DFT results

formula & case & functional & remark & lower bound on the transition state's imaginary frequency [cm-1] \\
\hline
MgO(111) hydroxylated with 13.1 bridging OH nm⁻² & etch step *Mg + *OH + HCl(g) + H2O(g) → *Mg-Cl + H2O(g) + H2O(g) (HCl turning OH into H2O, with H2O as the proton's relay), 0.91 nm² slab model & r2SCAN+rVV10 & the saddle covers only a later part of the step; the saddle may be that of another motion; so low a frequency is only rough & 39 \\
amorphous SiO2 with 4.1 × 10¹⁴ F atoms/cm² & etch step (*O)3SiF + ClF3(g) → (*O)2SiF2 + *OClF2 (ClF3 breaking the Si-O back bond), cleavage of the 1.64 Å bond of the Si initially coordinated by F at 1.56 Å and O at 1.61, 1.62 and 1.64 Å, cell area 1.45 nm² & r2SCAN+rVV10 & one patch of a glass that a learned potential made; one site of one small amorphous model; the surface is metastable, as it has a lower form; so low a frequency is only rough & 62 \\
β-Si3N4(0001) with NH2 and NH coverages of 6.0 and 6.0 nm⁻² & etch step (*N)2(*NH)Zr(NH2) + HF(g) + H2O(g) → (*N)2(*NH)ZrF + H2O(g) + NH3(g) (HF replacing NH2, with H2O as the proton's relay; Zr in place of the reacting Si atom; the site also has a dative bond to *NH), 1.50 nm² slab model & r2SCAN+rVV10 & the saddle covers only a later part of the step; the saddle may be that of another motion; so low a frequency is only rough & 66 \\
Ge(110) surface with each topmost Ge atom bonded to one H atom & etch step (*Ge)(*GeH)GeF2 + H2O(g) → (*GeH)GeF2(OH) + *GeH (H2O breaking the Ge-Ge back bond; once the site has reacted with 1 HF), 1.36 nm² slab model & r2SCAN+rVV10 & the saddle covers only part of the step; so low a frequency is only rough & 107 \\